DFT results

We ran HSE on a defect pair of a La-for-Zr substitution and a N-for-O substitution (La_Zr–N_O) in baddeleyite (ZrO2) (charge +3, spin 1/2, on the O site with 3 Zr at a mean 2.09 Å, about C1 symmetry, nucleus: Zr with 7 O at 2.04 to 2.44 Å, 3.41 Å from the atom with the most spin) (remark: the isotropic part is numerically unsure by about 3 MHz; the isotropic part lacks core polarization) and found that its principal ⁹¹Zr hyperfine value (smallest in size) is -5.41 MHz, its principal ⁹¹Zr hyperfine value (middle in size) is -5.53 MHz and its principal ⁹¹Zr hyperfine value (largest in size) is -10.2 MHz. We ran HSE on a defect pair of a F-for-O substitution and a N-for-O substitution (F_O–N_O) in ordered Hf0.5Zr0.5O2 (Pc) (polar orthorhombic phase, Hf and Zr in alternate (001) planes, charge -1, spin 1/2, on the O site with 1 Hf and 2 Zr at a mean 2.11 Å and the O site with 2 Hf and 2 Zr at a mean 2.19 Å, about C1 symmetry, nucleus: Zr with 6 O at 2.11 to 2.41 Å and 1 F at 2.17 Å, with the most spin) (remark: hardly checked against measurements for such a metal; much of the isotropic part may be the PAW potential's error; the isotropic part is numerically unsure by about 3 MHz; the orbital term is left out, and may be large; the isotropic part lacks core polarization) and found that its principal ⁹¹Zr hyperfine value (smallest in size) is 55.3 MHz, its principal ⁹¹Zr hyperfine value (middle in size) is 83.3 MHz and its principal ⁹¹Zr hyperfine value (largest in size) is 105 MHz.